Computed values

| Formula | Case | Functional | Remark | Result |
|---|---|---|---|---|
| reaction Ir(C2H4)2(Cp)* + O* → Ir(cyclo[CCHCHCHCH])(C2H4)2* + OH* on Ir(211) | - | rev-vdW-DF2 | this method puts whole depositions too far uphill; an adsorbate's ring lies on the surface, and has nearly left its metal | ΔE_rxn (species adsorbed separately) -0.45 eV |
| silicon oxycarbide (amorphous, 9 at% C, 0 at% H, model formula Si42C10O64) | reaction Si-C + HBr → Si-Br + H-C of one molecule with one Si-C bond, lowest identified by screening such bonds | rev-vdW-DF2 on r²SCAN+rVV10 geometries | the same calculation in r2SCAN+rVV10 missed its lab check on reaction energies; the glass is a bond-switching model | Δ_rE relative to the infinitely separated molecule and glass, negative if exoergic -2.11 eV |
| RuH(PF3)3* dissociation to Ru(PF3)3* + H* on the RuAl(110) surface exposing both Al and Ru | - | RPBE//rev-vdW-DF2 | this method puts whole depositions too far uphill | ΔE_rxn (species adsorbed separately) -0.15 eV |
| the reaction Al(N(CH3)2)3* + ZrCp2Cl2* → Al(N(CH3)2)3Cl* + ZrCp2Cl* on Al-terminated D023-ZrAl3(110) | - | rev-vdW-DF2 | this method puts whole depositions too far uphill | ΔE_rxn (species adsorbed separately) -0.14 eV |